interstitial N2 molecule in amorphous In-Ga-Zn oxide (In:Ga:Zn = 5:1:6), charge 0, as an N2 molecule, with N bonded to no metal, and N bonded to Zn at 2.44 Å / r2SCAN meta-GGA (remark: a learned potential made the glass) / d_N–N: 1.097 Å / highest defect-mode frequency in the harmonic, fixed-host approximation: 2347 cm-1 / Bader charge averaged over those N atoms: -0.06 e